First-principles data

With r2SCAN, we obtain for ScRh3B2 (scandium rhodium boride) in #191 (+1.5% shear strain between [0001] and [1-100]) a lowest optical phonon frequency at Γ (imaginary shown as negative) of -25.54 cm⁻¹.

Calculations on MnP-type WP (+2% biaxial strain in the (010) plane) with PBEsol yield a lowest optical phonon frequency at Γ (imaginary shown as negative) of 116.5 cm⁻¹.

With LDA, we obtain for H2Sb2ZrO6 in #164 (remark: doubtful: it relaxed to a cell whose proportions differ from the given one's by over 8%) a lowest optical phonon frequency at Γ (imaginary shown as negative) of -132.0 cm⁻¹.

With r2SCAN, we obtain for Ag2NbAsO6 in #2 a lowest optical phonon frequency at Γ (imaginary shown as negative) of 33.33 cm⁻¹, a mean electronic dielectric constant ε_∞ of 4.129 and a n_avg (long-wavelength limit, mean over directions) of 2.032.

Calculations on LiHg2BSe4 in #82 (+3% biaxial strain in the (001) plane, other dimensions held) with PBE0 yield a lowest optical phonon frequency at Γ (imaginary shown as negative) of 32.08 cm⁻¹.

With MACE-MPA-0 (machine-learned potential), we obtain for anti-CdI2-type Ta2C (+1.6% biaxial strain in the (11-20) plane, other dimensions held) a lowest optical phonon frequency at Γ (imaginary shown as negative) of 100.9 cm⁻¹.

With rVV10, we obtain for SbSBr in #12 (at 2 GPa) a lowest optical phonon frequency at Γ (imaginary shown as negative) of 53.07 cm⁻¹.

Calculations on ordered Sr0.25Ca0.75S in #123 (+0.75% uniaxial strain along [110]) with r²SCAN+D3(BJ) yield a lowest optical phonon frequency at Γ (imaginary shown as negative) of 75.22 cm⁻¹, a mean electronic dielectric constant ε_∞ of 4.527 and a n_avg (long-wavelength limit, mean over directions) of 2.128.

With HSE06, we obtain for orthorhombic LaTaO4 (-3% biaxial strain in the (100) plane) a lowest optical phonon frequency at Γ (imaginary shown as negative) of 17.22 cm⁻¹.

Calculations on the Ti-Ag-Au compound TiAgAu in #107 with PBEsol yield a lowest optical phonon frequency at Γ (imaginary shown as negative) of 137.7 cm⁻¹.

With PET-OMat-S (machine-learned potential), we obtain for VGeO4 in #82 (-3% uniaxial strain along [001], other dimensions held) a lowest optical phonon frequency at Γ (imaginary shown as negative) of 126.2 cm⁻¹.

With PBEsol, we obtain for ordered In0.2Al0.8Sb in #82 (on the lattice of GaAl4Sb5) a lowest optical phonon frequency at Γ (imaginary shown as negative) of 60.91 cm⁻¹, a mean electronic dielectric constant ε_∞ of 12.33 and a n_avg (long-wavelength limit, mean over directions) of 3.511.

With HISS, we obtain for Fr2BaSrF6 (francium barium strontium fluoride) in #225 (+2% biaxial strain in the (111) plane) a lowest optical phonon frequency at Γ (imaginary shown as negative) of -64.81 cm⁻¹.

With r2SCAN, we obtain for Cs5F4Cl in #12 a lowest optical phonon frequency at Γ (imaginary shown as negative) of 34.17 cm⁻¹.

Calculations on Ta6AlSi (tantalum aluminum silicide) in #200 with MACE-MPA-0 (machine-learned potential) yield a lowest optical phonon frequency at Γ (imaginary shown as negative) of 80.88 cm⁻¹.

Calculations on B11 TiAg in P4/nmm with PET-MAD-S 1.6 (machine-learned potential) yield a lowest optical phonon frequency at Γ (imaginary shown as negative) of 98.88 cm⁻¹.

Calculations on In7PAs6 in #160 (at 2 GPa) with PBEsol yield a lowest optical phonon frequency at Γ (imaginary shown as negative) of 24.20 cm⁻¹.

Calculations on Zr2CoSi2 in C2/m (-3% uniaxial strain along [100]) with PBEsol yield a lowest optical phonon frequency at Γ (imaginary shown as negative) of 100.8 cm⁻¹.

Calculations on Ba2BiNbO6 in R-3 (-1% biaxial strain in the (0001) plane) with PBEsol yield a lowest optical phonon frequency at Γ (imaginary shown as negative) of -46.04 cm⁻¹, a mean electronic dielectric constant ε_∞ of 6.040, a n_avg (long-wavelength limit, mean over directions) of 2.458 and a n_e − n_o of -0.015.

Calculations on MoO3-II (+3% biaxial strain in the (001) plane) with rVV10 yield a lowest optical phonon frequency at Γ (imaginary shown as negative) of 96.54 cm⁻¹.

Calculations on hcp Au with HSE06 yield a lowest optical phonon frequency at Γ (imaginary shown as negative) of 47.25 cm⁻¹.

Calculations on Hf2TiPt9 in P-3m1 (-2.25% biaxial strain in the (0001) plane, other dimensions held) with r2SCAN yield a lowest optical phonon frequency at Γ (imaginary shown as negative) of 75.08 cm⁻¹.

Calculations on the Li-Pd-Sn compound LiPd2Sn in #225 (on the lattice of ZrPd2Sn) with r2SCAN yield a lowest optical phonon frequency at Γ (imaginary shown as negative) of 60.78 cm⁻¹.

With PBEsol, we obtain for PdNiB2 (palladium nickel boride) in #31 a lowest optical phonon frequency at Γ (imaginary shown as negative) of 124.0 cm⁻¹, an EPC constant λ of 0.461 and an electron mean free path λ (300 K) of 4.865 nm.

Calculations on ZnPb2I6 (zinc lead iodide) in #12 with rVV10 yield a lowest optical phonon frequency at Γ (imaginary shown as negative) of -59.57 cm⁻¹.

Calculations on ordered Ge0.625Si0.375 in #8 with Tersoff (force field) yield a lowest optical phonon frequency at Γ (imaginary shown as negative) of 120.2 cm⁻¹.

With vdW-DF-cx, we obtain for AgInTe2 (silver indium telluride) in #160 a lowest optical phonon frequency at Γ (imaginary shown as negative) of 26.03 cm⁻¹.

With vdW-DF2, we obtain for lonsdaleite-type Sn (-0.5% biaxial strain in the (0001) plane) a lowest optical phonon frequency at Γ (imaginary shown as negative) of 27.05 cm⁻¹.

With HISS, we obtain for ZnSnSe (zinc tin selenide) in #156 (on the lattice of HgSnSe) a lowest optical phonon frequency at Γ (imaginary shown as negative) of 44.96 cm⁻¹.

Calculations on Ti3Mo2Si3C8 in #156 with PET-OMAD-S (machine-learned potential) yield a lowest optical phonon frequency at Γ (imaginary shown as negative) of 37.89 cm⁻¹.

Calculations on PdAuIn2 in P4/mmm (at 10 GPa) with HSE12 yield a lowest optical phonon frequency at Γ (imaginary shown as negative) of 73.72 cm⁻¹.

With PBEsol, we obtain for RbK3Na2P2 (rubidium potassium sodium phosphide) in #156 (on the lattice of RbK3Na2As2) a lowest optical phonon frequency at Γ (imaginary shown as negative) of 58.01 cm⁻¹.